DFT results

We ran LDA on r2SCAN+rVV10 geometries on a freestanding (110)-oriented rutile TiO2 (P42/mnm) film 6 cation layers thick (dopants in the second cation layer: 2 Gd for Ti and 1 O vacancy in a bare 2×1 cell of 38 Å²) (remark: the same calculation in r2SCAN+rVV10 missed its lab check) and found that its E_seg relative to the slab center (negative favors segregation) is -0.214 eV per Gd. We ran LDA on r2SCAN+rVV10 geometries on an unsupported 6-cation-layer Hf0.5Zr0.5O2 (111) slab cleaved from the monoclinic P21/c phase (Hf/Zr alternate-plane ordering, clean, 2 Gd-for-Hf substitution and 1 V_O per 49 Å² surface unit cell, dopants in the surface cation plane) (remark: the same calculation in r2SCAN+rVV10 missed its lab check) and found that its E_seg relative to the slab center (negative favors segregation) is -1.026 eV per Gd.